Calculated properties

Os4Al13 (space group C2/m) by r2SCAN => formation energy -0.5 eV per atom
Cs2Rb2HgSb2 (space group R-3m) by r2SCAN+rVV10 => average QTAIM charge of Cs 0.70 e, average QTAIM charge of Rb 0.74 e, average QTAIM charge of Hg -0.49 e, average QTAIM charge of Sb -1.19 e